Simulation summary

compound  space group  case  method  remark  result
4H-SiC  P63mc  vanadium (V, which isn't a vacancy) on Si's site next to a vacancy of Si, 4H polytype, charge -1, spin 1, on the hexagonal site of Si and the quasi-cubic site of Si, about Cs symmetry, nucleus: V with 4 C at 1.77 to 2.01 Å, part of the defect, 3.1 Å from the atom with the most spin  DD-PBE0 on HSE06 geometries  not checked against measurements  ⁵¹V nuclear quadrupole coupling constant (NQCC) 6.96 MHz
GaAs  -  tin incorporated on the gallium sublattice adjacent to interstitial hydrogen (Sn_Ga–H_i), charge +1, spin 1/2, about C3v symmetry, nucleus: Ga with 4 As at 2.45 to 2.47 Å, 6.91 Å from the atom with the most spin, mean of 3 alike  PBEsol on HSE06 geometries  this charge is never the stable one  integrated spin magnetization in the atom's Voronoi volume 0.003 electrons